Computed values

| compound | symmetry | case | functional | remark | result |
|---|---|---|---|---|---|
| Lu3TlC | Pm-3m | - | HSE06+SOC | - | relaxation-time-normalized electrical conductivity of the undoped crystal at room temperature 11 ×10¹⁸ per Ω m s; relaxation-time-normalized electrical conductivity of the undoped crystal at 600 K 13 ×10¹⁸ per Ω m s; relaxation-time-normalized electrical conductivity of the undoped crystal at 900 K 18 ×10¹⁸ per Ω m s |
| monoclinic CsCu₂ICl₂ | P2₁/m, no. 11 | - | r²SCAN+rVV10 | - | high-frequency edge of the phonon DOS 246 cm-1; ωLO,max at Γ 245 cm-1; phonon band centre 109 cm-1; TD derived from the average phonon frequency 208 K; widest phononic band gap 15 cm-1; phonon zero-point energy EZP 20.2 meV/atom |
| antiperovskite Rb3AuO | Pm-3m | holes | r²SCAN+SOC | The undoped crystal's own electrons and holes change the coefficient by 10 μV/K or more up to 10¹⁹ per cm³ at 300 K, up to 10²⁰ at 600 K and up to 10²¹ at 900 K, and the second set's often at heavier doping and lower temperature too. Those values, of which some even have their sign reversed, hang on the gap, and on giving electrons and holes the same relaxation time. r2SCAN usually makes a gap too narrow. HSE06 gives these bands a gap of 0.94 eV | peak relaxation-time-normalized power factor at room temperature 51 ×10¹⁰ W/(m K² s); peak relaxation-time-normalized power factor at 600 K 89 ×10¹⁰ W/(m K² s); peak relaxation-time-normalized power factor at 900 K 88 ×10¹⁰ W/(m K² s) |
| monoclinic HfZrTiPd₄As₄ | Pm, no. 6 | - | r²SCAN | - | calculated Eg^SOC 0.00 eV |
| pyrite-type CdS2 | Pa-3 | at 300 K | r²SCAN | - | lattice thermal conductivity 2.8 W/(m K); phonon thermal conductivity of the isotopically pure crystal 2.9 W/(m K); lattice thermal conductivity at a grain size of 100 nm 1.8 W/(m K); thermal diffusivity α (lattice only) 1.6 mm²/s; isochoric heat capacity per unit volume 1.77 MJ/(m³ K); anharmonic linewidth/frequency (heat-capacity-weighted, %) 4.6 |
| trigonal bismuth iodide BiI₃ | P3̄1m, no. 162 | - | r²SCAN+rVV10 and r²SCAN | - | electron polaron coupling constant α 1.58; electron-polaron binding energy Eb 25 meV; e⁻ polaron eff. mass 0.54 mₑ; effective LO phonon energy ħω_LO 16 meV |
| monoclinic BaMnSiSe₄ | P2₁/m, no. 11 | T = 300 K | r²SCAN+rVV10 | - | frequency below which phonons contribute 50% of κL in 100 nm grains 37 cm-1; frequency below which phonons contribute 90% of κL in 100 nm grains 100 cm-1 |
| NiHf2S4 | Cm | holes | r²SCAN+SOC | The undoped crystal's own electrons and holes change the coefficient by 10 μV/K or more up to 10¹⁸ per cm³ at 300 K, up to 10¹⁹ at 600 K and up to 10²⁰ at 900 K, and the second set's often at heavier doping and lower temperature too. Those values, of which some even have their sign reversed, hang on the gap, and on giving electrons and holes the same relaxation time. r2SCAN usually makes a gap too narrow. HSE06 gives these bands a gap of 0.88 eV | thermoelectric power (TEP) at 900 K with doping of 1e+18 per cubic centimetre -50 μV/K; thermoelectric power (TEP) at 900 K with doping of 1e+19 per cubic centimetre -14 μV/K; thermoelectric power (TEP) at 900 K with doping of 1e+20 per cubic centimetre 174 μV/K; thermoelectric power (TEP) at 900 K with doping of 1e+21 per cubic centimetre 131 μV/K |
| Ba2Ti4O9F2 | C2/m | - | HSE06 | - | high-frequency relative permittivity 4.35; RI 2.09; double refraction 0.095; sub-gap reflectivity R 0.124; high-frequency polarizability α∞ 27.3 Å³ per formula unit |
| monoclinic rubidium thallium indium oxide Rb₃TlIn₂O₆ | C2/m, no. 12 | T = 300 K | r²SCAN | - | lattice thermal conductivity 4.5 W/(m K); phonon thermal conductivity of the isotopically pure crystal 4.5 W/(m K); lattice thermal conductivity at a grain size of 100 nm 3.3 W/(m K); thermal diffusivity α (lattice only) 2.0 mm²/s; isochoric heat capacity per unit volume 2.28 MJ/(m³ K); anharmonic linewidth/frequency (heat-capacity-weighted, %) 2.8 |
| LiDyS2 | R-3m | holes | r²SCAN+SOC | - | thermoelectric power (TEP) at 600 K with doping of 1e+18 per cubic centimetre 651 μV/K; thermoelectric power (TEP) at 600 K with doping of 1e+19 per cubic centimetre 453 μV/K; thermoelectric power (TEP) at 600 K with doping of 1e+20 per cubic centimetre 258 μV/K; thermoelectric power (TEP) at 600 K with doping of 1e+21 per cubic centimetre 106 μV/K |
| Fe2ScF9 | P-3m1 | - | r²SCAN+U | has imaginary modes | most negative phonon frequency -40 cm-1; high-frequency edge of the phonon DOS 687 cm-1; ωLO,max at Γ 687 cm-1 |